First-principles data

[GGA-PBEsol] Cu₇Zn₂, (10-10)-oriented slab, about 12 Å thick, with Ag for the outermost Cu: work function = 4.78 eV
[r2SCAN+SOC] Ba2PdZn4Ge3 [C222], Ga substituting for Zn (site 3 of 3), 1 in 12 (remark: doubtful: it includes the strain energy of another functional's geometry): substitution energy = -0.18 eV
[HSE] tetragonal Pb₄CdS₅(1 1 0) slab [I4], 12.9 Å film: electron affinity = 2.84 eV
[PET-MAD-S 1.6+D3(BJ) (machine-learned potential)] Cd2Ge2PAs3 [C2]: bulk modulus = 66 GPa
[PET-OMat-S (machine-learned potential)] cubic Mg₄HfSnO₈ [F-43m], In substitutional on Sn (InSn), 1 in 4: substitution energy = 1.68 eV
[HSE12s] monoclinic Pd₅Au₂Sb [C2/m], neutral interstitial O atom (Oᵢ), 32-atom cell: density of states within about 0.4 eV of the Fermi level = 0.291 states/eV per atom
[GGA-PBEsol] tetragonal V₄Ru₃Co(1 1 0) slab [P4/mmm], 8.4 Å film: surface energy = 2.53 J/m2
[HSE] WZnAl2 [I-4m2], neutral Zn-on-Al antisite (site 2 of 2), 36-atom cell: density of states within about 0.4 eV of the Fermi level = 0.176 states/eV per atom
[GGA-PBEsol] tetragonal Ga₄Fe₄N [I4/mmm]: magnetic moment = 0.25 μB/atom
[HSE12s] monoclinic Hf₃S₂Se₂Te₂ [C2], 2D form, 1 layer: electron affinity = 4.89 eV
[TASK] rhombohedral Hf₄Cr₃C₂N₅ [R3m]: density of states within about 0.4 eV of the Fermi level = 0.348 states/eV per atom, spin polarisation near the Fermi level = 53.95 %, largest spin moment on one atom = 3.165 μB
[PET-OMat-S (machine-learned potential)] orthorhombic Zr₂Ti₃N₅ [Immm], neutral Ti antisite on the Zr site (TiZr), 50-atom cell, from the pure elements: formation energy = -0.02 eV
[HSE] SrCaSe2S2 [Pnc2]: formation energy = -1.45 eV/atom
[optB88-vdW] rhombohedral Pd₄Bi₄Te₃Se [R3]: density of states within about 0.4 eV of the Fermi level = 0.442 states/eV per atom, energy of mixing from PdBiSe and PdBiTe in the P213 structure = 7.168 meV/atom
[r2SCAN+SOC] cubic SrLaAgIn(1 1 0) slab [F-43m], 11.0 Å film: work function = 2.94 eV
[rVV10] orthorhombic TaNi₂Te₂ [Pnma]: density of states within about 0.4 eV of the Fermi level = 0.546 states/eV per atom
[r²SCAN] tetragonal PtAl₈ [I4/mmm]: density of states within about 0.4 eV of the Fermi level = 0.371 states/eV per atom
[r²SCAN] tetragonal CrFeNi₁₄ [P4/mmm]: density of states within about 0.4 eV of the Fermi level = 1.083 states/eV per atom, spin polarisation near the Fermi level = -45.79 %, largest spin moment on one atom = 3.214 μB
[r²SCAN] monoclinic B₃NPAs(0 1 0) slab [Cm], 8.9 Å film: electron affinity = 4.20 eV
[SCAN+rVV10] Ta3Mo4 [R-3m]: density of states within about 0.2 eV of the Fermi level = 0.460 states/eV per atom
[r²SCAN] Ba2IrPt3Ge4 [P-4m2], neutral Pt vacancy (4-fold site), 30-atom cell, from the pure elements: formation energy = 1.32 eV
[r²SCAN] MnAl2 [Fddd], neutral Al vacancy, 24-atom cell: mean outward shift of the defect site's first shell of neighbours = -0.091 Å, largest shift of a host atom = 0.424 Å
[N12] orthorhombic Ti₃S [Cmcm], P substitutional on S (PS), 1 in 6: density of states within about 0.4 eV of the Fermi level = 0.932 states/eV per atom
[DFT-LDA] C15 TiCo₂, Re substitutional on Ti (ReTi), 12.5% Re: density of states within about 0.4 eV of the Fermi level = 1.476 states/eV per atom, net spin moment of the cell = 0.008 μB, largest spin moment on one atom = 0.001 μB